{"formula": "Ga4As3P", "sg": "P-43m", "case": "neutral As vacancy, 32-atom cell, from the pure elements", "xc": "LDA", "remark": "doubtful: it includes the strain energy of another functional's geometry", "formation energy E_f [eV]": 3.48}